formula, space group, case, theory, remark, result
Cu₂MnGeS₄, I4̄2m, "Cd_Cu defect, 1 out of 8", optPBE-vdW, -, net spin moment of the cell 19 μB; largest spin moment on one atom 4.043 μB
La8AuZn2, C2/m, "(010) surface, 7.8 Å film", GGA-PBEsol, -, work function 3.09 eV
HfTaSn₂S₈, C2/m, "Bi_Sn defect, 1 out of 4", r2SCAN+SOC, doubtful: it includes the strain energy of another functional's geometry, substitution energy 1.81 eV
SrCa₅Zn₆, Cmmm, "(010) surface plane, 7.8 Å thick film", r2SCAN+SOC, -, work function 3.15 eV
Zr₅MoRh₄, P4/mmm, "(110) surface plane, 7.0 Å thick film", HSE06, doubtful: it includes the strain energy of another functional's geometry, surface energy 1.80 J/m²
Ca6PdAu5, C2/m, "Ba substituting for Ca (next to 6 Au and 2 Pd), 1 in 18", WC, -, density of states within about 0.4 eV of the Fermi level 0.568 states/eV per atom
HgPH₃, P2₁/m, "two-dimensional crystal, 1-layer-thick film", HSE06, -, share of 589 nm light that the free film absorbs 0.000 %; share of 193 nm light that the free film absorbs 7.488 %
HfNb₆AlC₄, P6̄m2, "Hf_Nb⁰ defect (site 2 of 3), 48 atoms per supercell, pure elements as reference", r2SCAN+rVV10, -, formation energy -0.45 eV
SnSi₃C, R3m, "V_Si⁰ defect (site 6 of 6), 40 atoms per supercell, pure elements as reference", PET-OMAD-S (machine-learned potential), -, formation energy -0.77 eV
Mn₃Sn₂Se₂, R3̄m, "As_Sn defect (12-fold site), 1 out of 8", r²SCAN, doubtful: it includes the strain energy of another functional's geometry, substitution energy 0.14 eV
TiV₅W₂, I4/mmm, "Sc_Ti defect, 1 out of 4", TM, -, density of states within about 0.4 eV of the Fermi level 1.411 states/eV per atom
LaNiAl4Ge2, R-3m, "(10-10) surface, 3.6 Å film", PET-OMat-S (machine-learned potential), -, surface energy 1.22 J/m²